At the DD-r2SCAN level, the Ca_In defect in cubic In2O3 (In site with O coordination number 6 and average bond distance 2.18 Å, supercell moment 2 μB for charge +1, 1 μB for charge 0) (remark: the same atoms are lower as another defect; the host also self-traps holes; such values missed their lab check) shows a vertical photoionization energy (hole release from charge +1) of 2.23 eV. According to DD-r2SCAN, S on O's site next to a vacancy of Ga in beta-Ga2O3 (C2/m) (on the Ga site with 4 O neighbours at a mean 1.84 Å and the O site with 3 Ga neighbours at a mean 1.87 Å, net spin 0 μB at charge +3 and 1 μB at charge +2) (remark: it has rearranged away from the named sites; the same atoms are lower as another defect; one charge is never the lowest (negative U); such values missed their lab check) has a vertical photoionization energy (electron release from charge +2) of 3.14 eV. According to r²SCAN, the Os_Ge defect in rutile GeO2 (spin-polarized, total moment 2 μB at charge state 0 and 1 μB at charge state -1) (remark: one charge would lose its carrier to a band; such energies were too low in their lab check) has a vertical photoionization energy (electron release from charge -1) of 0.23 eV and a vertical emission energy if radiative (hole capture at charge -1) of 2.28 eV. At the r²SCAN level, the (N_O–Ta_Hf) defect complex in monoclinic HfO2 (P21/c) (O site with Hf coordination number 4 and average bond distance 2.20 Å, supercell moment 1 μB for charge -1, 2 μB for charge -2) (remark: the pair isn't bound at some charges; one charge would lose its carrier to a band; such energies were too low in their lab check) shows a vertical photoionization energy (electron release from charge -2) of 0.58 eV. According to r²SCAN, the Bi_Sn defect in rutile SnO2 (P42/mnm) (spin-polarized, total moment 0 μB at charge state +1 and 1 μB at charge state 0) (remark: such energies were too low in their lab check) has a vertical photoionization energy (electron release from charge 0) of 1.11 eV and a vertical emission energy if radiative (hole capture at charge 0) of 0.66 eV.